r2SCAN run on GaSiO2 (space group No. 1) finished: atomic volume = 15.6 A^3/atom
r2SCAN+rVV10 run on CmPS3 (space group No. 14) finished: E_f = -1.27 eV/atom
r2SCAN run on Mn5Co2Al (space group No. 123), (112) surface plane finished: electron work function = 4.34 eV
r2SCAN run on 6R-CaGe2 finished: total magnetic moment per atom = 0.00 μB per atom
r2SCAN+U run on NiSnO3 (space group No. 148) finished: total magnetic moment per atom = 0.00 μB per atom
r2SCAN run on ScS2 (space group No. 13) finished: total magnetic moment per atom = 0.00 μB per atom
r2SCAN run on cubic antiperovskite Mn3CuN, (100) surface plane finished: surface energy = 1.56 J/m²
r2SCAN+rVV10 run on Sn2(PO4)F (space group No. 2) finished: total magnetic moment per atom = 0.00 μB per atom
r2SCAN run on Ga2Si (space group No. 13) finished: atomic volume = 19.8 A^3/atom
r2SCAN run on semi-Heusler MnCuSb finished: energy liberated on incorporation of N2 = 1.52 eV per molecule, first-step N2 uptake by mass = 3.9 %
r2SCAN+DMFT at 600 K with a fixed double counting, paramagnetic run on Fe7CoRh6 (space group R-3), double counting: fixed, bands: r2scan, kelvin: 600 finished: paramagnetic DMFT band gap = 0.0 eV, largest long-lived local moment of the paramagnet along a single axis from dynamical mean-field theory = 2.74 μ_B, largest DMFT instantaneous local moment m_inst along the spin quantisation axis = 2.92 μ_B
r2SCAN run on Sr2NiO4 (space group No. 227) finished: bulk modulus B = 105 GPa
r2SCAN run on ThFe2 (space group No. 194), (0001) surface plane finished: surface energy = 1.68 J/m²
r2SCAN+rVV10 run on ArSe2 (space group P2) finished: theoretical density = 3.17 g/cm3, energy relative to competing phases = 59 meV atom⁻¹, cohesive energy = 1.78 eV/atom
r2SCAN run on FeRuSi2 (space group No. 4) finished: bulk modulus B = 202 GPa
r2SCAN run on Al3O5 (space group No. 71) finished: total magnetic moment per atom = 0.00 μB per atom
r2SCAN run on TaW2Ge (space group No. 12) finished: theoretical density = 15.94 g/cm3, energy relative to competing phases = 89 meV atom⁻¹, cohesive energy = 7.02 eV/atom, N(E_F) = 0.32 per eV per atom
r2SCAN run on SrZr2NbN5 (space group No. 61) finished: atomic volume = 13.2 A^3/atom
r2SCAN+rVV10 run on CuGe2Sb2 (space group No. 164) finished: E_f = 0.12 eV/atom
r2SCAN run on LiY2Cr3O6(CO3)2 (space group No. 2) finished: atomic volume = 11.1 A^3/atom
r2SCAN+rVV10 run on LaAg3SnO5 (space group No. 2) finished: calculated bandgap = 0.56 eV
an optimally tuned hybrid with spin-orbit coupling run on BiVO4 (space group No. 40) finished: calculated bandgap = 4.30 eV
AFQMC on cohesion (against r2SCAN) run on SrCu2S2 (space group No. 141) finished: change in cohesive energy on going from DFT to auxiliary-field QMC = -0.07 eV/atom
r2SCANh run on GaTiTaO6 (space group P-421m) finished: calculated bandgap = 3.89 eV